Computed values

Within DD-PBE0 on HSE06 geometries, boron-site magnesium next to boron-site beryllium in BN (boron nitride) (space group No. 216) (charge -1, spin 1/2, about Cs symmetry, nucleus: N with 2 B at 1.49 Å, 1 Be at 1.64 Å and 1 Mg at 1.85 Å, with the most spin) is found to have a ¹⁴N Fermi contact hyperfine constant of 28.8 MHz, a ¹⁴N anisotropic hyperfine constant b (A∥ = a + 2b) of 30.4 MHz, a ¹⁴N nuclear quadrupole coupling constant of 2.97 MHz and an integrated spin magnetization in the atom's Voronoi volume of 0.545 electrons.
Aluminum-site palladium in wurtzite aluminum nitride (space group No. 186) (charge +1, spin 1, about C3v symmetry, nucleus: N with 4 Al at 1.87 to 1.90 Å, 4.79 Å from the atom with the most spin, mean of 6 alike) was studied in DD-PBE0 on HSE06 geometries, where its ¹⁴N Fermi contact hyperfine constant equals 1.12 MHz, its ¹⁴N anisotropic hyperfine constant b (A∥ = a + 2b) equals 0.60 MHz, its ¹⁴N nuclear quadrupole coupling constant equals -0.07 MHz and its integrated spin magnetization in the atom's Voronoi volume equals 0.020 electrons.
Within r2SCAN on HSE06 geometries, gallium-site silicon next to gallium-site manganese in wurtzite gallium(III) nitride (charge 0, spin 5/2, about Cs symmetry, nucleus: N with 3 Ga at 1.90 to 1.91 Å and 1 Mn at 2.07 Å, 2.07 Å from the atom with the most spin, mean of 2 alike) (remark: in a test radical the isotropic part was over 25% off the all-electron value) is found to have a ¹⁴N Fermi contact hyperfine constant of 2.27 MHz and a ¹⁴N anisotropic hyperfine constant b (A∥ = a + 2b) of 0.39 MHz.